{"formula": "IrVO4", "sg": "P21212", "xc": "DFT-r2SCAN", "maximum local magnetic moment [μ_B]": 0.84, "Js [T]": 0.00}
{"formula": "silver iron disulfide", "sg": "I-42d", "xc": "r2SCAN+rVV10", "maximum local magnetic moment [μ_B]": 3.37, "Js [T]": 0.00}
{"formula": "Ti5VCo2", "sg": "P4/mmm", "xc": "DFT-r2SCAN", "maximum local magnetic moment [μ_B]": 1.85, "Js [T]": 0.50, "absolute spin polarisation at the Fermi level [%]": 49}
{"formula": "Mn3FeCrS5", "sg": "C2221", "xc": "r2SCAN+rVV10", "maximum local magnetic moment [μ_B]": 4.09, "Js [T]": 0.00, "energy gain of the FM state over the most stable alternative spin configuration [meV per magnetic atom]": -283}